When lithium boron nitride (Li3BN2) [I41/amd] (ion: Li, by: vacancy, directions: 1) is calculated with a learned potential (on structures that it relaxed and DFT didn't), the MLIP migration energy for vacancy-mediated Li diffusion along the most favorable pathway is 0.35 eV.